DFT results

We ran DFT-r2SCAN on Ag2CdGeS4 [Pmn21] and found that its dω/dP of the highest-frequency phonon is 7.5 cm-1/GPa, its mode Grüneisen parameter γ of the highest optical phonon is 1.14, its lowest mode gamma of vibrations at 50 cm-1 or higher is 0.2 and its elastic bulk modulus is 58 GPa. We ran DFT-r2SCAN on BaF4 [#11] and found that its average Ba vibrational frequency ωav is 86 cm^-1 and its average F vibrational frequency ωav is 246 cm^-1.